First-principles data

Task: estimate the DFT (PBEsol) result for a SrGa5(11-20) slab (P6/mmm, hexagonal) (6.8 Å film).
Answer: mean density of states in a window of roughly ±0.2 eV centred on E_F 0.335 states/eV per atom

Task: estimate the vdW-DF-cx+SOC result for U2Fe2Sn (P4/mbm, tetragonal).
Answer: mean density of states in a window of roughly ±0.2 eV centred on E_F 1.340 states/eV per atom

Task: estimate the DFT (PBEsol) result for a Sr2Au3Ga6(10-10) slab (P-62m, hexagonal) (20.3 Å film).
Answer: mean density of states in a window of roughly ±0.2 eV centred on E_F 0.413 states/eV per atom

Q: What does optPBE-vdW give for a Rh2In2Sn(101) slab (P4/mbm, tetragonal) (11.4 Å film)?
A: The mean density of states in a window of roughly ±0.2 eV centred on E_F is 0.525 states/eV per atom.

Q: What does DFT (PBEsol) give for a LaNiIn(10-10) slab (P-62m, hexagonal) (19.2 Å film)?
A: The mean density of states in a window of roughly ±0.2 eV centred on E_F is 0.861 states/eV per atom.

Task: estimate the vdW-DF-C09 result for a VCo2NiSi5(11-20) slab (P3m1, trigonal) (7.5 Å film).
Answer: mean density of states in a window of roughly ±0.2 eV centred on E_F 0.510 states/eV per atom

Task: estimate the WC result for an iron monoboride(001) slab (Pnma, orthorhombic) (5.9 Å film).
Answer: mean density of states in a window of roughly ±0.2 eV centred on E_F 0.602 states/eV per atom, spin polarization ratio near the Fermi energy -50.19 % and maximum local spin moment 1.858 μ_B

Task: estimate the N12 result for the (110) surface of Fe8Ir (I4/mmm) (12.1 Å film).
Answer: mean density of states in a window of roughly ±0.2 eV centred on E_F 0.911 states/eV per atom, spin polarization ratio near the Fermi energy -14.19 % and maximum local spin moment 2.711 μ_B

Q: What does HISS give for a CoAgCu4(110) slab (P4mm, tetragonal) (3.7 Å film)?
A: The mean density of states in a window of roughly ±0.2 eV centred on E_F is 0.236 states/eV per atom and the maximum local spin moment is 1.986 μ_B.

Q: What does r2SCAN+D3(BJ) give for a LaOsGe3(100) slab (I4mm, tetragonal) (4.4 Å film)?
A: The mean density of states in a window of roughly ±0.2 eV centred on E_F is 0.489 states/eV per atom.

Q: What does DFT (r2SCAN) give for the (010) surface of Fe3B (Pnma) (13.0 Å film)?
A: The mean density of states in a window of roughly ±0.2 eV centred on E_F is 0.499 states/eV per atom, the spin polarization ratio near the Fermi energy is -40.57 % and the maximum local spin moment is 2.826 μ_B.

Q: What does DFT (r2SCAN) give for an Au4InSi(100) slab (P-1, triclinic) (4.5 Å film) (remark: doubtful)?
A: The mean density of states in a window of roughly ±0.2 eV centred on E_F is 0.350 states/eV per atom.